First-principles data

r²SCAN gives O29Ta12 (C2/m, #12) a computed band gap with spin-orbit coupling of 0.00 eV.